Simulation summary

* LuAlWO6 (P312): GGA-PBEsol (remark: doubtful: two programs disagree under PBEsol) basal-plane (⊥ c) lattice thermal conductivity at T = 300 K 6.689 W/m·K
* trigonal Cd2HgSTe2 (P3m1, No. 156): GGA-PBEsol (remark: doubtful) basal-plane (⊥ c) lattice thermal conductivity at T = 300 K 1.714 W/m·K, average κL at 300 K (isotopically pure) 1.651 W/m·K
* hexagonal LiO (P63/mmc), +0.8% biaxial strain in the (0001) plane: r²SCAN basal-plane (⊥ c) lattice thermal conductivity at T = 300 K 7.265 W/m·K
* rhombohedral CaPbTe2 (R-3m, No. 166): GGA-PBEsol (remark: doubtful) basal-plane (⊥ c) lattice thermal conductivity at T = 300 K 2.361 W/m·K